{"formula": "TiZnCl6", "sg": "No. 225", "xc": "HSE06", "calculated minimum vertical band gap [eV]": 2.857}
{"formula": "TiNaPO5", "sg": "No. 15", "xc": "TASK", "calculated minimum vertical band gap [eV]": 3.903}
{"formula": "SnPbS2", "sg": "No. 38", "case": "+1% equibiaxial strain in (001)", "xc": "evGW@r2SCAN", "remark": "doubtful: the k-points may have missed a band edge, or a crossing of bands", "calculated minimum vertical band gap [eV]": 1.730}
{"formula": "CuNa5O2Te", "sg": "No. 123", "xc": "HSE06", "calculated minimum vertical band gap [eV]": 2.916, "harmonic mean of the directional hole effective masses [m_0]": 0.841}